formula, space group, system, functional, remark, result
In5Zn, Pmma, -, DFT-HSE06, without LO-TO splitting, highest optical phonon frequency at Γ 155 1/cm
triclinic silver dimolybdate, -, +2% biaxial strain parallel to (100), DFT-HSE06, -, first-shell O bond distance (max.) 2.037 Å; εzz (z normal to the (100) plane) -1.939 %
Pd2PtZn2O8, C2/m, -, TASK, -, theoretical minimum direct band gap 1.459 eV
Li2ReBr6, P-31m, -, MGGAC, not the ground state, magnetic moment 0.3 Bohr magnetons per atom
Ta3TiC2Si2, P3m1, -, DFT-r2SCAN, -, bulk modulus B 216 GPa
BaCaSnO4, Cmc21, -, G0W0+BSE, -, 589 nm refractive index with excitonic contributions included 1.962
Mg5HgSTe5, Pmm2, -, r2SCAN+D3(BJ), doubtful: it includes the strain energy of another functional's geometry, ΔHf -1.0 eV per atom
MnFe2PtCo2, Cmmm, -, PBEsol+DMFT, "doubtful: the cells may differ in a second way, such as a distortion that only some of them made, so their differences needn't come from the stated change", maximum dynamically screened moment of a d shell in the paramagnetic state 3.536 μB; largest instantaneous d-shell moment m_inst 3.698 μB
Ca2VO4, I4/mmm, -, PBEsol+DMFT, -, maximum dynamically screened moment of a d shell in the paramagnetic state 0.615 μB; largest instantaneous d-shell moment m_inst 1.571 μB; mass enhancement factor 1.993
LaRh2O6, P-31m, +1.2% biaxial strain parallel to (10-10), PBEsol+DMFT, -, maximum dynamically screened moment of a d shell in the paramagnetic state 0.603 μB; largest instantaneous d-shell moment m_inst 1.502 μB; mass enhancement factor 1.528
SrWF6, R-3m, -, DFT-r2SCAN, -, lowest Γ-point phonon frequency excluding acoustic modes (imaginary reported as negative) -63.92 1/cm
Ag2BiSbO4, C2, constrained to the K2BiSbO4 lattice, GW (G0W0 from HSE06), -, theoretical minimum direct band gap 2.516 eV